Simulation summary

Ca2PdCl8 (C2/m) | r2SCAN+rVV10 | me* along b 0.84 m_0 | conduction-band effective mass along c 0.90 m_0
monoclinic Pb₂Cu(BO₃)₂ (P2₁/c, no. 14) | r2SCAN | me* along b 3.8 m_0 | effective electron mass at 8° to the c direction 6.0 m_0 | me* (8° from a*) 22 m_0
monoclinic LiBiBr₄ (C2/m, no. 12) | r2SCAN+rVV10 | me* along b 0.24 m_0 | me* at 8° from the ab-plane normal 0.66 m_0 | electron mass 8° off the a-axis 1.5 m_0
orthorhombic Mn₂AlO₄ (Pnma, no. 62) | r2SCAN+U | conduction-band effective mass along c 0.78 m_0 | me* along b 1.7 m_0 | electron mass parallel to the a-axis 12 m_0
orthorhombic PbCrO(BO₃) (Pnma, no. 62) | r2SCAN+U | me* along b 1.3 m_0 | electron mass parallel to the a-axis 1.5 m_0 | conduction-band effective mass along c 1.7 m_0
tetragonal Ca₃NpN₄ (I4/mmm, no. 139) | r2SCAN | electron mass m* in the basal (ab) plane 2.9 m_0
monoclinic MnAmTeO₆ (C2/c, no. 15) | r2SCAN+U | me* along b 4.8 m_0 | me* at 10° from the ab-plane normal 6.2 m_0 | electron mass 10° off the a-axis 10 m_0
monoclinic C₄H₈AgN₃S (P2₁/m, no. 11) | r2SCAN+rVV10 | me* (6° from a*) 2.5 m_0 | me* along b 10 m_0 | effective electron mass at 6° to the c direction 10 m_0
triclinic CuV₂F₁₂ (P1̄, no. 2) | r2SCAN+rVV10 | electron effective mass me* at 23° to [110] 6.9 m_0 | electron effective mass me* at 6° to [11̄1̄] 16 m_0
monoclinic Mg₂HgSe₃ (Cc, no. 9) | r2SCAN+rVV10 | me* at 30° from the ab-plane normal 0.18 m_0 | me* along b 0.20 m_0 | electron mass 30° off the a-axis 0.20 m_0
monoclinic Pd₂SnO₆ (C2/m, no. 12) | r2SCAN+rVV10 | me* along b 1.1 m_0 | me* at 9° from the ab-plane normal 1.1 m_0 | electron mass 9° off the a-axis 2.0 m_0
orthorhombic KGeON (Pca2₁, no. 29) | r2SCAN | conduction-band effective mass along c 0.30 m_0 | electron mass parallel to the a-axis 0.35 m_0 | me* along b 0.51 m_0
Na3Li3ZnF8 (R-3m) | r2SCAN | electron mass m* in the basal (ab) plane 0.65 m_0 | conduction-band effective mass along c 0.63 m_0
tetragonal BaPr₂MnS₅ (I4/mcm, no. 140) | r2SCAN | electron mass m* in the basal (ab) plane 0.41 m_0 | conduction-band effective mass along c 1.2 m_0
monoclinic Y₂Ti₄O₁₁ (C2/c, no. 15) | r2SCAN | effective electron mass at 2° to the c direction 7.8 m_0 | me* along b 10 m_0 | me* (2° from a*) 27 m_0
hexagonal BaCmSi₄N₇ (P6₃mc, no. 186) | r2SCAN | electron mass m* in the basal (ab) plane 0.45 m_0 | conduction-band effective mass along c 0.66 m_0